Calculated properties

formula; space group; method; result
Ba3Al2As4; Pnma; r2SCAN+rVV10; formation energy -1.19 eV atom⁻¹
Sc4Ti2Si3N3; C2/c; HSE06; computed energy band gap 0.00 eV